Computed values

Within r²SCAN on HSE06 geometries, F on O's site next to a vacancy of La in hexagonal La2O3 in P-3m1 (charge -3, spin 1/2, on the O site with 4 La at a mean 2.39 Å, about Cs symmetry, nucleus: La with 7 O at 2.32 to 2.72 Å, 6.75 Å from the atom with the most spin) (remark: hardly checked against measurements for such a metal; the orbital term is left out, and may be large; the isotropic part lacks core polarization) is found to have an isotropic ¹³⁹La hyperfine coupling a of 15.8 MHz and an axial ¹³⁹La hyperfine coupling b (A∥ = a + 2b) of -0.36 MHz.